First-principles data

Compound, Symmetry, Case, Theory, Remark, Result
anatase O2Ti, I4_1/amd, "Al dopant on a Ti site, charge 0, spin 1/2, about Cs symmetry, nucleus: Ti with 6 O at 1.88 to 2.28 Å, 2.28 Å from the atom with the most spin", DD-PBE0 on HSE06 geometries, "a lower, rearranged state exists", isotropic ⁴⁷Ti hyperfine coupling a 1.66 MHz; axial ⁴⁷Ti hyperfine coupling b (A∥ = a + 2b) 0.03 MHz; quadrupole coupling eQVzz/h of ⁴⁷Ti 28.2 MHz; net spin on the atom (in its Voronoi cell) -0.010 electrons
tetragonal O3SrTi, I4/mcm, "Cu dopant on a Ti site, charge -1, spin 1, about C1 symmetry, nucleus: Ti with 6 O at 1.87 to 2.04 Å, 3.85 Å from the atom with the most spin, mean of 3 alike", PBEsol on HSE06 geometries, hardly checked against measurements for such a metal; some of the distortion may be the host's own, isotropic ⁴⁷Ti hyperfine coupling a -5.15 MHz; axial ⁴⁷Ti hyperfine coupling b (A∥ = a + 2b) -0.88 MHz
β-N4Si3, P6_3/m, "interstitial Ti, charge +2, spin 1, about S6 symmetry, nucleus: Ti with 6 N at 2.39 Å, part of the defect and with the most spin", HSE06, "transition-metal guests' couplings missed their lab check; much of the isotropic part may be the PAW potential's error; the orbital term is left out, and may be large", isotropic ⁴⁷Ti hyperfine coupling a 39.1 MHz
monoclinic HfO2, P21/c, "Ti on Hf's site, charge -1, spin 1/2, about C1 symmetry, nucleus: Ti with 7 O at 2.03 to 2.32 Å, part of the defect and with the most spin", r2SCAN on HSE06 geometries, "transition-metal guests' couplings missed their lab check; much of the isotropic part may be the PAW potential's error; the orbital term is left out, and may be large; in a test radical the isotropic part was over 25% off the all-electron value", isotropic ⁴⁷Ti hyperfine coupling a 24.2 MHz